First-principles data

Crystal & Method & VBM of the film relative to the substrate [eV] & CBM of the film relative to the substrate [eV] \\
\hline
GeF2(101)/MnTiO3(0001) & r2SCAN+rVV10 with HSE06 band edges & -0.74 & 1.04 \\
P21 HfZrO4(102) [ferroelectric hafnia (210)] on Ibam SiSe2(100) & r2SCAN+rVV10 with HSE06 band edges & -1.06 & 2.00 \\
AlInP2(001) [zincblende (100)]/HfSe3(001) & r2SCAN+rVV10 with HSE06 band edges & 0.13 & 1.49 \\
LaSb5O12(10-14)/NbFeSb(110) & r2SCAN+rVV10 with HSE06 band edges & -2.60 & 0.85 \\